First-principles data

Q: What does hybrid DFT (HSE06) give for a boron substitutional on gallium next to a gallium-site vacancy in gallium arsenide GaAs (charge -2, spin 1/2, about Cs symmetry, nucleus: Ga with 4 As at 2.45 to 2.49 Å, 6.1 Å from the atom with the most spin, mean of 2 alike) (remark: the isotropic part lacks core polarization)?
A: The ⁶⁹Ga principal hyperfine coupling constant (smallest in magnitude) is 39.7 MHz, the ⁶⁹Ga A-tensor eigenvalue of intermediate magnitude is 40.2 MHz and the ⁶⁹Ga principal hyperfine coupling constant (largest in magnitude) is 56.2 MHz.

Task: estimate the hybrid DFT (HSE06) result for a lithium substitutional on gallium next to a nitrogen-site vacancy in gallium nitride GaN (charge 0, spin 1/2, about Cs symmetry, nucleus: Ga with 3 N at 1.90 to 1.91 Å, with the most spin, mean of 2 alike) (remark: this charge is never the stable one; the isotropic part lacks core polarization).
Answer: ⁶⁹Ga principal hyperfine coupling constant (smallest in magnitude) 160 MHz, ⁶⁹Ga A-tensor eigenvalue of intermediate magnitude 160 MHz and ⁶⁹Ga principal hyperfine coupling constant (largest in magnitude) 272 MHz

Task: estimate the hybrid DFT (HSE06) result for Ge on Ga's site next to Mg on Ga's site in β-Ga2O3 (C2/m) (charge +1, spin 1/2, on the Ga site with 4 O at a mean 1.84 Å and the Ga site with 6 O at a mean 2.00 Å, about C1 symmetry, nucleus: Ga with 4 O at 1.82 to 1.90 Å, 1.9 Å from the atom with the most spin, the higher in isotropic coupling's size of 2 such) (remark: the isotropic part lacks core polarization).
Answer: ⁶⁹Ga principal hyperfine coupling constant (smallest in magnitude) -55.4 MHz, ⁶⁹Ga A-tensor eigenvalue of intermediate magnitude -56.7 MHz and ⁶⁹Ga principal hyperfine coupling constant (largest in magnitude) -58.4 MHz

Q: What does hybrid DFT (HSE06) give for a technetium substitutional on gallium in gallium phosphide GaP (charge -1, spin 1/2, about C3v symmetry, nucleus: Ga with 4 P at 2.37 Å, 3.81 Å from the atom with the most spin, mean of 6 alike) (remark: the isotropic part lacks core polarization)?
A: The ⁶⁹Ga principal hyperfine coupling constant (smallest in magnitude) is 24.2 MHz, the ⁶⁹Ga A-tensor eigenvalue of intermediate magnitude is 24.8 MHz and the ⁶⁹Ga principal hyperfine coupling constant (largest in magnitude) is 27.6 MHz.

Q: What does hybrid DFT (HSE06) give for Ca on Al's site next to Ga on Al's site in wurtzite AlN (P63mc) (charge 0, spin 1/2, about C1 symmetry, nucleus: Ga with 4 N at 1.91 to 1.95 Å, part of the defect, 1.95 Å from the atom with the most spin) (remark: the isotropic part lacks core polarization)?
A: The ⁶⁹Ga principal hyperfine coupling constant (smallest in magnitude) is -93.4 MHz, the ⁶⁹Ga A-tensor eigenvalue of intermediate magnitude is -97.3 MHz and the ⁶⁹Ga principal hyperfine coupling constant (largest in magnitude) is -98.5 MHz.

Q: What does hybrid DFT (HSE06) give for Cl on O's site next to Ga on Al's site in alpha-Al2O3 (R-3c) (charge 0, spin 1/2, about C1 symmetry, nucleus: Ga with 3 O at 1.90 to 2.03 Å and 1 Cl at 2.43 Å, part of the defect and with the most spin) (remark: this charge is never the stable one; the isotropic part lacks core polarization)?
A: The ⁶⁹Ga principal hyperfine coupling constant (smallest in magnitude) is 8746 MHz, the ⁶⁹Ga A-tensor eigenvalue of intermediate magnitude is 8751 MHz and the ⁶⁹Ga principal hyperfine coupling constant (largest in magnitude) is 8767 MHz.

Task: estimate the hybrid DFT (HSE06) result for a gallium substitutional on silicon in 3C-SiC (F-43m) (3C polytype, charge 0, spin 1/2, about C3v symmetry, nucleus: Ga with 4 C at 1.98 to 2.11 Å, part of the defect, 2.11 Å from the atom with the most spin) (remark: the isotropic part lacks core polarization).
Answer: ⁶⁹Ga principal hyperfine coupling constant (smallest in magnitude) -93.2 MHz, ⁶⁹Ga A-tensor eigenvalue of intermediate magnitude -183 MHz and ⁶⁹Ga principal hyperfine coupling constant (largest in magnitude) -183 MHz

Q: What does hybrid DFT (HSE06) give for a tungsten substitutional on indium next to zinc on the gallium site in indium gallium zinc oxide InGaZnO4 (P2/m) (Ga and Zn ordered in rows, charge +1, spin 1/2, on the In site with 6 O at a mean 2.19 Å, about C1 symmetry, nucleus: Ga with 5 O at 1.84 to 2.12 Å, 3.63 Å from the atom with the most spin) (remark: the isotropic part lacks core polarization)?
A: The ⁶⁹Ga principal hyperfine coupling constant (smallest in magnitude) is 30.2 MHz, the ⁶⁹Ga A-tensor eigenvalue of intermediate magnitude is 30.3 MHz and the ⁶⁹Ga principal hyperfine coupling constant (largest in magnitude) is 35.2 MHz.